{"formula": "NbTe2", "sg": "No. 8", "xc": "vdW-DF3-opt2", "density of electronic states g(E) within roughly 0.4 eV on either side of the Fermi level [states/eV per atom]": 0.788}
{"formula": "Au2In2SnSb", "sg": "No. 115", "case": "lead substitutional on antimony (PbSb), 1 in every 4 substituted", "xc": "DFT-LDA", "density of electronic states g(E) within roughly 0.4 eV on either side of the Fermi level [states/eV per atom]": 0.420}
{"formula": "Mg6CuGa2", "sg": "No. 189", "case": "neutral missing magnesium atom (VMg) (12-fold site), supercell of 27 atoms", "xc": "HSE06 hybrid DFT", "density of electronic states g(E) within roughly 0.4 eV on either side of the Fermi level [states/eV per atom]": 0.321}
{"formula": "Nb3Ru7Ir2", "sg": "P-4m2", "xc": "GGA-PBEsol", "density of electronic states g(E) within roughly 0.4 eV on either side of the Fermi level [states/eV per atom]": 0.966}
{"formula": "CoGaGe", "sg": "No. 62", "case": "arsenic substitutional on germanium (AsGe), x_As = 12.5%", "xc": "AM05", "density of electronic states g(E) within roughly 0.4 eV on either side of the Fermi level [states/eV per atom]": 0.585}
{"formula": "TaMn4Ru", "sg": "No. 216", "case": "neutral antisite tantalum on the ruthenium sublattice (TaRu), supercell of 24 atoms", "xc": "GGA-PBEsol", "remark": "doubtful: the average over energy may be far from the value at the Fermi level itself, and can even change the other way", "density of electronic states g(E) within roughly 0.4 eV on either side of the Fermi level [states/eV per atom]": 1.219}
{"formula": "MoP", "sg": "No. 156", "case": "fluorine substitutional on phosphorus (FP), 1 in every 18 substituted", "xc": "r2SCAN meta-GGA", "density of electronic states g(E) within roughly 0.4 eV on either side of the Fermi level [states/eV per atom]": 0.448}
{"formula": "CuSbAs2", "sg": "No. 122", "case": "bismuth substitutional on antimony (BiSb), 1 in every 8 substituted", "xc": "optPBE-vdW", "density of electronic states g(E) within roughly 0.4 eV on either side of the Fermi level [states/eV per atom]": 0.257}
{"formula": "MnP-type WP", "sg": "No. 62", "case": "bismuth substitutional on phosphorus (BiP), 1 in every 16 substituted", "xc": "r2SCAN-L", "density of electronic states g(E) within roughly 0.4 eV on either side of the Fermi level [states/eV per atom]": 0.505}
{"formula": "Ta3W2Fe", "sg": "No. 123", "xc": "MS-B86bl", "density of electronic states g(E) within roughly 0.4 eV on either side of the Fermi level [states/eV per atom]": 0.666, "spin polarisation in the vicinity of the Fermi level [%]": 20.03, "maximum local spin moment [Bohr magnetons]": 1.285}
{"formula": "V12AuGa3", "sg": "No. 47", "case": "neutral missing vanadium atom (Va_V) (site 3 of 5), supercell of 32 atoms", "xc": "r2SCAN+SOC", "density of electronic states g(E) within roughly 0.4 eV on either side of the Fermi level [states/eV per atom]": 1.216}
{"formula": "ordered SrTa0.5Nb0.5O3", "sg": "No. 123", "case": "neutral missing tantalum atom (VTa), supercell of 40 atoms", "xc": "GGA-PBEsol", "density of electronic states g(E) within roughly 0.4 eV on either side of the Fermi level [states/eV per atom]": 0.145}
{"formula": "PtAu4Ag", "sg": "No. 65", "case": "neutral missing platinum atom (VPt), supercell of 36 atoms", "xc": "GGA-PBEsol", "density of electronic states g(E) within roughly 0.4 eV on either side of the Fermi level [states/eV per atom]": 0.315}
{"formula": "ZnGa4Al5", "sg": "P-1", "case": "Sn substituting for Ga (site 2 of 2), 1 in 20", "xc": "r2SCAN meta-GGA", "density of electronic states g(E) within roughly 0.4 eV on either side of the Fermi level [states/eV per atom]": 0.340}
{"formula": "orthorhombic MnNiGe", "sg": "No. 62", "xc": "N12", "density of electronic states g(E) within roughly 0.4 eV on either side of the Fermi level [states/eV per atom]": 0.571, "spin polarisation in the vicinity of the Fermi level [%]": -43.37, "maximum local spin moment [Bohr magnetons]": 2.920}
{"formula": "TiMnCoGa", "sg": "F-43m", "case": "neutral Ga-on-Ti antisite, 32-atom cell", "xc": "GGA-PBEsol", "density of electronic states g(E) within roughly 0.4 eV on either side of the Fermi level [states/eV per atom]": 0.973, "spin polarisation in the vicinity of the Fermi level [%]": -42.66, "total magnetic moment per cell [Bohr magnetons]": 8.282, "maximum local spin moment [Bohr magnetons]": 1.855}
{"formula": "ordered MoAs0.5P0.5", "sg": "No. 187", "case": "neutral antisite molybdenum on the arsenic sublattice (MoAs), supercell of 36 atoms", "xc": "N12", "density of electronic states g(E) within roughly 0.4 eV on either side of the Fermi level [states/eV per atom]": 0.493}
{"formula": "TiAl2", "sg": "No. 141", "case": "gold substitutional on aluminum (AuAl) (next to 8 Al and 4 Ti), 1 in every 16 substituted", "xc": "GGA-PBEsol", "density of electronic states g(E) within roughly 0.4 eV on either side of the Fermi level [states/eV per atom]": 0.472}
{"formula": "Sr4LiHgPd8Sb6", "sg": "No. 121", "xc": "TM", "density of electronic states g(E) within roughly 0.4 eV on either side of the Fermi level [states/eV per atom]": 0.443}
{"formula": "Zr4Ta2C5", "sg": "No. 12", "xc": "BLYP", "density of electronic states g(E) within roughly 0.4 eV on either side of the Fermi level [states/eV per atom]": 0.301}
{"formula": "Ag3Cu4", "sg": "No. 146", "case": "iron substitutional on copper (FeCu) (site 1 of 2), 1 in every 16 substituted", "xc": "GGA-PBEsol", "density of electronic states g(E) within roughly 0.4 eV on either side of the Fermi level [states/eV per atom]": 0.357, "spin polarisation in the vicinity of the Fermi level [%]": -19.46, "total magnetic moment per cell [Bohr magnetons]": 2.895, "maximum local spin moment [Bohr magnetons]": 2.889}
{"formula": "Hf3Nb3Si2", "sg": "R-3", "xc": "BEEF-vdW", "density of electronic states g(E) within roughly 0.4 eV on either side of the Fermi level [states/eV per atom]": 1.017}
{"formula": "Nb3Rh7", "sg": "P-1", "xc": "DFT-LDA", "density of electronic states g(E) within roughly 0.4 eV on either side of the Fermi level [states/eV per atom]": 0.693}
{"formula": "Hf3ZrSe3Te5", "sg": "P3m1", "case": "neutral Hf interstitial, 48-atom cell", "xc": "r2SCAN+D3(BJ)", "density of electronic states g(E) within roughly 0.4 eV on either side of the Fermi level [states/eV per atom]": 0.285}